CoTa$_{2}$O$_{6}$ (P4$_{2}$/mnm), [100] axis strained by +1.5%, remaining dimensions unchanged / PBEsol / mean distance to the nearest neighbour: 1.995 Å / shortest distance from O to its first shell of neighbours: 1.974 Å / longest distance from O to its first shell of neighbours: 2.095 Å
Mn$_{2}$ZrTiO$_{6}$ (R3), +3.6% (0001) biaxial strain / HSE06 (remark: not the ground state) / magnetic moment: 1.0 μB per atom